We ran DFT-LDA on orthorhombic GeSc2S4 [Cccm] (remark: doubtful: it includes the strain energy of another functional's geometry) and found that its ΔE vs. I-4m2 order is 10.85 meV atom⁻¹.